DFT results

1. Br₂LuS₂Sc [Pmm2], two-dimensional (2D) nanosheet, 1 layer: MACE-MPA-0+D3(BJ) (machine-learned potential) cleaving energy 0.28 J/m^2